LDA predicts that a neutral vacant Hf site in CrTiHfN3 (P3m1, No. 156) (24-atom supercell) (remark: not the ground state; doubtful) has a net spin magnetic moment per cell of 9.165 μB.
PBEsol gives Sb substituting for Se (site 2 of 2) in Cd3S2Se (R3) (1 in 4) (remark: doubtful: the moment doesn't fit the electron count, so bands are partly filled on this k-mesh) a net spin magnetic moment per cell of 0.750 μB and a max. atomic spin moment ms of 0.164 μB.
r²SCAN+rVV10 predicts that Hf at the K position in orthorhombic KNbO3 (25% Hf doping) (remark: doubtful: the moment doesn't fit the electron count, so bands are partly filled on this k-mesh) has a net spin magnetic moment per cell of 1.254 μB and a max. atomic spin moment ms of 0.175 μB.
PBEsol gives Mn at the Nb position in M-fergusonite LuNbO4 (12.5% Mn doping) a net spin magnetic moment per cell of 2 μB and a max. atomic spin moment ms of 1.502 μB.
LDA predicts that Bi at the Si position in Ag2ZnSiTe4 (I-4, No. 82) (1 in every 5 substituted) (remark: doubtful) has a net spin magnetic moment per cell of 0.000 μB and a max. atomic spin moment ms of 0.000 μB.
PBEsol gives Te at the Cl position in SrH12O6Cl2 (P321, No. 150) (1 in every 4 substituted) a net spin magnetic moment per cell of 1 μB and a max. atomic spin moment ms of 0.359 μB.
PBEsol predicts that Ag substituting for Mg in MgC2 (P42/mnm) (1 in 16) has a net spin magnetic moment per cell of 1 μB and a max. atomic spin moment ms of 0.342 μB.
HSE06 gives Rb at the Ba position in BaEu2NiO5 (Immm, No. 71) (1 in every 4 substituted) a net spin magnetic moment per cell of 55 μB and a max. atomic spin moment ms of 5.973 μB.
r²SCAN+D3(BJ) gives a neutral vacant S site (site 2 of 3) in Hf2Zr2S3Se5 (P1, No. 1) (48-atom supercell) (remark: doubtful: the moment doesn't fit the electron count, so bands are partly filled on this k-mesh) a net spin magnetic moment per cell of 1.024 μB and a max. atomic spin moment ms of 0.221 μB.
HSE12s gives Nb at the W position in WTi2O6 (C222, No. 21) (1 in every 4 substituted) a net spin magnetic moment per cell of 7 μB and a max. atomic spin moment ms of 0.690 μB.
r²SCAN+rVV10 gives Ru at the In position (site 1 of 2) in c-In2O3 (1 in every 16 substituted) (remark: doubtful: the run may have ended in a false, metastable or unconverged electronic or spin state) a net spin magnetic moment per cell of 1.074 μB and a max. atomic spin moment ms of 0.806 μB.
r²SCAN predicts that P at the O position (site 3 of 4) in Be2La2O5 (C2/c, No. 15) (1 in every 20 substituted) has a net spin magnetic moment per cell of 1 μB and a max. atomic spin moment ms of 0.347 μB.
HLE17 predicts that Pt at the Ni position in SrNi2F6 (P-31m, No. 162) (1 in every 6 substituted) has a net spin magnetic moment per cell of 12 μB and a max. atomic spin moment ms of 1.716 μB.
r²SCAN gives Sn at the Sc position in cubic ScF3 (1 in every 8 substituted) a net spin magnetic moment per cell of 1 μB and a max. atomic spin moment ms of 0.285 μB.
r²SCAN predicts that Se substituting for Cl (site 2 of 2) in TlCdCl3 (Imma) (1 in 18) has a net spin magnetic moment per cell of 1 μB and a max. atomic spin moment ms of 0.585 μB.
sX-LDA gives Al at the Cr position (site 1 of 2) in Cr4BiSe8 (R-3m, No. 166) (1 in every 8 substituted) a net spin magnetic moment per cell of 19.03 μB and a max. atomic spin moment ms of 3.665 μB.
HSE06 predicts that neutral Al on the Mg site in a sheet of Mg2Al2S2Se3 (36-atom supercell) (remark: doubtful) has a net spin magnetic moment per cell of 0.500 μB and a max. atomic spin moment ms of 0.024 μB.
PBEsol predicts that Ag at the Ta position in trirutile-type NiTa2O6 (25% Ag doping) (remark: doubtful: the moment doesn't fit the electron count, so bands are partly filled on this k-mesh) has a net spin magnetic moment per cell of 1.196 μB and a max. atomic spin moment ms of 0.656 μB.
r²SCAN predicts that a neutral Bi interstitial in CuBiMo2O8 (P1) (36-atom cell) has a net spin magnetic moment per cell of 1 μB.
r²SCAN-L predicts that Cd at the Pu position in PuBr3 (Cmcm, No. 63) (1 in every 6 substituted) has a net spin magnetic moment per cell of 24 μB and a max. atomic spin moment ms of 4.905 μB.
r²SCAN predicts that Ta substituting for Ti in CaTiGeO5 (C2/c) (1 in 4) has a net spin magnetic moment per cell of 1 μB and a max. atomic spin moment ms of 0.368 μB.
r²SCAN+rVV10 gives Cr at the Ca position in triclinic CaGe2O5 (1 in every 4 substituted) a net spin magnetic moment per cell of 4 μB and a max. atomic spin moment ms of 3.301 μB.
PBEsol predicts that Sr at the La position in LaAl3O6 (C2/c, No. 15) (1 in every 4 substituted) has a net spin magnetic moment per cell of 0.997 μB and a max. atomic spin moment ms of 0.260 μB.
r²SCAN+rVV10 gives a neutral Ca-on-Co antisite in CaCoAsO4F (C2/c) (32-atom cell) a net spin magnetic moment per cell of 9 μB and a max. atomic spin moment ms of 2.630 μB.